formula, space group, method, remark, formation energy [eV/atom]
Mg2Cd2S3Se, No. 38, r2SCAN meta-GGA, -, -1.21
SnCuRhHf, No. 216, r2SCAN meta-GGA, -, -0.53
Ag3CuTi2, No. 187, PET-OMAD-S (machine-learned potential), -, 0.03
TaOCl2Br, No. 12, HSE06+D3(BJ), -, -1.83
Ca6SeSTe4, No. 12, optB88-vdW, doubtful: it includes the strain energy of another functional's geometry, -1.90
LiAuPtTi, No. 119, r2SCAN meta-GGA, -, -0.65
MgMoSe4, P2/c, PET-OMat-S (machine-learned potential), -, -0.45
Hg4CdMg2S7, No. 160, rev-vdW-DF2, doubtful: it includes the strain energy of another functional's geometry, -0.64
Zr3Ta, No. 25, r2SCAN meta-GGA, -, 0.14
Al2BN2P, No. 44, DFT (PBEsol), -, -0.90
CaAlGaPo4, I222, r2SCAN meta-GGA, -, -0.61
VHf3N4, No. 187, r2SCAN meta-GGA, -, -1.58